First-principles data

compound & space group & system & method & result \\
\hline
NaBaPdH3 & P63/mmc & electrons & HSE06 + spin-orbit coupling & Seebeck coefficient at 300 K (doping 1e+18 per cm³) -590 μV/K; Seebeck coefficient at 300 K (doping 1e+19 per cm³) -393 μV/K; Seebeck coefficient at 300 K (doping 1e+20 per cm³) -206 μV/K; Seebeck coefficient at 300 K (doping 1e+21 per cm³) -82 μV/K \\
MgSiO3 & Pbcn & electrons & HSE06 + spin-orbit coupling & Seebeck coefficient at 300 K (doping 1e+18 per cm³) -387 μV/K; Seebeck coefficient at 300 K (doping 1e+19 per cm³) -198 μV/K; Seebeck coefficient at 300 K (doping 1e+20 per cm³) -60 μV/K \\